We ran PBEsol+D3(BJ) on the neutral V_Li defect in lithium fluoride LiF in I4/mmm, tetragonal (in-plane strain: -1.6% biaxial, plane: (001), cell size: 32 atoms, μ_F at the F-rich limit) (remark: doubtful: it includes the strain energy of another functional's geometry) and found that its formation energy is 1.04 eV.
We ran r²SCAN+D3(BJ)-ATM on the neutral F_i defect in Al5 As4 N1 in Cm, monoclinic (vs. pure elements, 30 atoms/cell) and found that its formation energy is -3.91 eV.
When a neutral Sc vacancy (next to 2 C, 2 N and 2 O) in Sc4CNO2 in I4/mmm (40-atom cell, from the pure elements) is calculated with SevenNet-l3i5 (machine-learned potential), the formation energy is 3.85 eV.
We ran DFT (PBEsol) on the neutral Sb_Al defect (site 2 of 2) in ordered Ga0.25Al0.75Sb in Pmm2, orthorhombic (vs. pure elements, 32 atoms/cell) and found that its formation energy is 1.66 eV.
When the neutral V_Mg defect in ordered Mg0.25Cd0.25Zn0.5O in Pmm2, orthorhombic (vs. pure elements, 32 atoms/cell) is calculated with HSE06 hybrid DFT (remark: doubtful: it includes the strain energy of another functional's geometry), the formation energy is 9.43 eV.
When the neutral V_Y defect in yttrium osmium boride YOs3B2 in P6/mmm, hexagonal (vs. pure elements, 36 atoms/cell) is calculated with r2SCAN meta-GGA, the formation energy is 4.57 eV.
When the neutral V_Ga defect in intermetallic Ir2Ga in P2/m, monoclinic (24-atom supercell, Ga-rich conditions) is calculated with SOGGA (remark: doubtful: it includes the strain energy of another functional's geometry), the formation energy is 3.04 eV.
When the neutral Al_Nb defect in intermetallic NbNiCuAl in F-43m, cubic (vs. pure elements, 32 atoms/cell) is calculated with DFT-LDA (remark: doubtful: it includes the strain energy of another functional's geometry), the formation energy is -0.66 eV.
When the neutral Ag_Al defect in intermetallic Ag5Al in P4/mmm, tetragonal (24-atom supercell, Ag-rich conditions) is calculated with HSE06 hybrid DFT (remark: doubtful: it includes the strain energy of another functional's geometry), the formation energy is 0.05 eV.
We ran TM on the neutral V_C defect (next to 3 Cr and 3 Ta) in tantalum chromium aluminum carbide TaCr3Al2C2 in P3m1, trigonal (vs. pure elements, 32 atoms/cell) (remark: doubtful: it includes the strain energy of another functional's geometry) and found that its formation energy is 1.40 eV.
When the neutral N_i defect in hP16-WB3 (48-atom supercell, B-rich conditions) is calculated with r2SCAN meta-GGA, the formation energy is 4.46 eV.
When the neutral V_Nb defect in intermetallic Ta6Nb in R-3, rhombohedral (35-atom supercell, Ta-rich conditions) is calculated with PET-OMAD-S (machine-learned potential), the formation energy is 2.96 eV.
When the neutral V_I defect in Cl1 I2 Li3 in Imm2, orthorhombic (vs. pure elements, 30 atoms/cell) is calculated with r2SCAN meta-GGA, the formation energy is 4.02 eV.
When the neutral V_S defect (site 1 of 2) in ordered CdS0.6Se0.4 in Immm, orthorhombic (vs. pure elements, 30 atoms/cell) is calculated with r2SCAN meta-GGA, the formation energy is 2.84 eV.
When the neutral V_Al defect in intermetallic RhPtAl2 in Cmmm, orthorhombic (vs. pure elements, 32 atoms/cell) is calculated with DFT (PBEsol), the formation energy is 1.94 eV.
When a neutral Se interstitial in BiSeO3Cl in P212121 (24-atom cell, from the pure elements) is calculated with MACE-MPA-0 (machine-learned potential), the formation energy is 1.56 eV.